First-principles data

Within HISS, an N vacancy near the interface of Si3N4 deposited on the polar faces of GaN (interface 2 between GaN (N face, (000-1)) and amorphous Si3N4, 5.3 Å into the Si3N4, 3 Si nearest neighbours) (remark: one site in one model; a metastable level in HSE06; includes a wider rearrangement of the stack; the defect moves or rebonds away from this site; the same calculation in HSE06 missed its lab check) is found to have a transition level above valence band of GaN (+2/+1) of 1.44 eV.
a near-interface H interstitial at coherently strained Al0.25Ga0.75N on GaN(0001) (5.0 Å into the Al0.25Ga0.75N from interface 1, the Ga face, (0001), of GaN against Al0.25Ga0.75N, bonded to 1 N at charge +1, bonded to 1 Al + 2 Ga at charge -1) was studied in TASK (remark: one site in one model; one charge is only metastable; the same calculation in HSE06 missed its lab check), where its transition level above valence band of GaN (+1/0) equals 3.26 eV.
Within r2SCAN, a near-interface H interstitial at Al2O3 on GaN(0001) (a-Al2O3/GaN(000-1) (N face) interface 2, 4.6 Å into the a-Al2O3, 1 O bonded at q = +1, 1 Al bonded at q = -1) (remark: one site in one model; one charge is only metastable; its depth differs with its charge; the same calculation in HSE06 missed its lab check) is found to have a transition level above valence band of GaN (+1/0) of 3.79 eV.
Within TASK, an N vacancy near the interface of SiO2 deposited on the polar faces of GaN (depth 1.3 Å in GaN, interface 1 = Ga-polar (0001) GaN meeting SiO2, 4 Ga nearest neighbours) (remark: one site in one model; a metastable level in HSE06; the defect moves or rebonds away from this site; includes a wider rearrangement of the stack; not converged with the cell's size; the same calculation in HSE06 missed its lab check) is found to have a transition level above valence band of GaN (+3/+2) of 1.44 eV and a transition level above valence band of GaN (+2/+1) of 1.22 eV.